DFT results

Compound	Space group	Functional	Elastic modulus c44 [GPa]	Elastic modulus c55 [GPa]	Elastic modulus c66 [GPa]	Elastic modulus c15 [GPa]	Elastic modulus c25 [GPa]	Elastic modulus c35 [GPa]
Cs(H3PO4)(H2PO4)	P21/c	DFT (r2SCAN)	7.5	3.3	6.2	0.2	2.5	-3.9